Calculated properties

Task: estimate the HSE result for tetragonal HfGeO₄ (space group I4₁/a, No. 88).
Answer: calculated bandgap energy 6.2 eV

Task: estimate the r²SCAN+rVV10 result for orthorhombic Ac₂OsN₃ (space group Immm, No. 71).
Answer: shear modulus 76 GPa and Young's modulus E 197 GPa

Task: estimate the r²SCAN+rVV10 result for monoclinic CaY₂HfTe₆ (space group C2/m, No. 12).
Answer: shear modulus 19 GPa and Young's modulus E 47 GPa

Task: estimate the r²SCAN result for trigonal CaAl₂S₄ (space group P3̄m1, No. 164).
Answer: volume per atom 23 Å^3/atom

Q: What does r²SCAN+rVV10 give for the cubic CoTe₃(100) surface (space group Im3̄, No. 204)?
A: The surface energy σ is 0.3 J/m^2.

Task: estimate the r²SCAN result for orthorhombic BaVO₂(SeO₃)F (space group Pbca, No. 61).
Answer: bulk modulus 44 GPa

Q: What does r²SCAN+rVV10 give for CuBS2 (space group Pca21)?
A: The shear modulus is 70 GPa and the Young's modulus E is 178 GPa.

Q: What does G0W0@r²SCAN give for rhombohedral Na₂Th₈(CN₂)₅N₈ (space group R3̄m, No. 166)?
A: The calculated E_g^G₀W₀ is 3.06 eV.

Task: estimate the r²SCAN result for MnTi2O6 (space group P21/c).
Answer: shear modulus 120 GPa and Young's modulus E 307 GPa

Q: What does r²SCAN give for cubic La₄Rh₃Pt₉ (space group Pm3̄m, No. 221)?
A: The E_f is -0.7 eV per atom.

Q: What does r²SCAN+rVV10 give for tetragonal AgAl₅Te₈ (space group P4̄2m, No. 111)?
A: The volume per atom is 31 Å^3/atom.

Task: estimate the G0W0@r²SCAN (with r²SCAN's spin-orbit coupling added) result for rhombohedral Sc₄O₄(OH)₂Se (space group R3̄m, No. 166).
Answer: calculated min. direct gap (G0W0, incl. SOC) 3.38 eV and smallest vertical gap minus band gap by single-shot GW including spin-orbit effects 0.56 eV

Task: estimate the r²SCAN+D4 result for SbSe2 (space group C2/m).
Answer: density 5.58 g/cm3 and E_hull (compound itself excluded from the hull) -1 meV per atom

Task: estimate the r²SCAN result for the tetragonal Mn₃Co(112) surface (space group P4/mmm, No. 123).
Answer: E_vac − E_F 4.1 eV

Task: estimate the r²SCAN+rVV10 result for monoclinic GeSi₈ (space group P2₁, No. 4).
Answer: volume per atom 21 Å^3/atom

Q: What does r²SCAN give for ferrous pseudobrookite (FeTi₂O₅)?
A: The mean specific surface energy of the Wulff polyhedron is 0.87 J/m^2, the area fraction of the dominant facet family in the Wulff shape is 43 %, the ECS flatness is 1.04, the elongation of the equilibrium crystal shape is 1.08, the sphericity of the Wulff shape is 0.89 and the formation energy of a 5 nm nanoparticle is -2.752 eV per atom.